Formula  Symmetry  Functional  Remark  ΔH$_f$ [eV atom⁻¹]  observed
cubic BiGaO$_3$  -  SevenNet-l3i5 (machine-learned potential)  -  -1.3  -
half-Heusler TiRuSb  F-43m  DFT (PBEsol)  -  -0.4  -
PtNiCu2  C2/m  LAK  doubtful: it includes the strain energy of another functional's geometry  -0.1  -
Sr$_2$BiTaO$_6$  Pmm2  DFT (PBE)  -  -2.4  -
ordered GaP$_{0.8}$As$_{0.2}$  Cm  r2SCAN meta-GGA  -  -0.5  -
HfSeO$_5$  Pnma  WC  doubtful: it includes the strain energy of another functional's geometry  -1.5  -
Ta6AlSiC4  P-6m2  DFT-LDA  doubtful: it includes the strain energy of another functional's geometry  -0.6  -
Sn$_4$CSi$_3$  Pmm2  DFT (PBE)  -  0.4  -
PdNi$_3$GeSi$_3$  Pm  MS2  doubtful: it includes the strain energy of another functional's geometry  -0.4  -
ZrWSiN  R3m  r2SCAN meta-GGA  -  -0.4  -
m-zirconia  -  DFT-LDA  doubtful: it includes the strain energy of another functional's geometry  -3.9  formation enthalpy -1100.6 kJ/mol (baddeleyite)
CuAuSn$_6$Bi$_2$  C2  MACE-MPA-0 (machine-learned potential)  -  0.0  -
ordered GeS$_{1.25}$Te$_{0.75}$  Cm  DFT (PBEsol)  -  -0.1  -
MgCd2S2Se  P3m1  DFT-LDA  -  -0.9  -
CrWN$_2$  P$\bar{6}$2m  MACE-MPA-0 (machine-learned potential)  -  -0.4  -
TaMo$_2$N$_3$  P6$_3$/mmc  PBE+SOC  -  -0.6  -